LAK predicts that an isolated sheet of MoTe₂ has an electron affinity (EA) of 3.8 eV.